Calculated properties

r²SCAN gives cubic HoPt3 intermetallic [Pm-3m] an ε1 at 633 nm of 17 and an absorptive part ε2 of the complex permittivity for 633 nm light of 15. r²SCAN gives orthorhombic Sc2Ru3In intermetallic [Cmmm] a mean atomic volume of 16.3 Å^3/atom. HSE gives orthorhombic HgGeS [Pmmn] a bandgap calculated with spin–orbit coupling (SOC) of 0.00 eV. r²SCAN+rVV10 gives orthorhombic cobalt tantalum sulfide CoTa2S5 [Cmcm] a density of states at the Fermi level of 0.13 per eV per atom. r²SCAN gives cubic MgZn4Sn intermetallic [F-43m] an optical reflectivity R at 450 nm of 88 %, an optical reflectivity R at 550 nm of 90 %, an optical reflectivity R at 633 nm of 90 % and an optical reflectivity R at 650 nm of 90 %. r²SCAN predicts that monoclinic Ga7BN8 [Cm] has a stiffness matrix element C46 of 7.2 GPa. r²SCAN predicts that hexagonal Ca2Mg3Ir intermetallic [P63/mmc] (remark: metallic, and in good metals electrons carry most of the heat) has a ratio of bulk to shear moduli (K/G) of 2.43, a longitudinal speed of sound of 4.36 km/s, a transverse acoustic velocity of 2.25 km/s, a Debye velocity of 2.51 km/s, a TD of 262 K and an amorphous limit of the lattice thermal conductivity of 0.60 W m-1 K-1. r²SCAN predicts that orthorhombic strontium magnesium chromium nitride Sr2MgCrN4 [Pmmn] has an effective mass of electrons of 1.20 m₀. r²SCAN+U predicts that Ca8ZnCo3Si8O28 [P-4] has a depth of the opposite-spin VBM below the overall VBM of 0.04 eV and a spin splitting between the conduction band edges of 0.02 eV. r²SCAN gives hexagonal Sc3NiPd2Ga3 intermetallic [P-62m] an interband part of Im ε(ω) at a photon energy of 3 eV of 13 and an interband part of Im ε(ω) at a photon energy of 5 eV of 6.9. r²SCAN+U predicts that trigonal potassium scandium plutonium chloride KScPuCl6 [P-31c] has a Pu 5f orbital occupancy per atom of 5.8, a centre of gravity of the occupied Pu 5f states with respect to the top of the valence band of -0.59 eV, a Cl 3p orbital occupancy per atom of 5.5 and a centre of gravity of the occupied Cl 3p states with respect to the top of the valence band of -5.48 eV. r²SCAN predicts that cubic La3Ni4Ga4 intermetallic [I-43m] has an unsigned quadrupole coupling constant (QCC) of Ni of 2.34 MHz, a highest nuclear quadrupole resonance frequency of nickel of 1.17 MHz, a gallium electric field gradient (Vzz) of -9.01 ×10²¹ V/m², an asymmetry parameter of the electric field gradient at Ga of 0.00, an unsigned quadrupole coupling constant (QCC) of Ga of 37.3 MHz and a highest nuclear quadrupole resonance frequency of gallium of 18.6 MHz.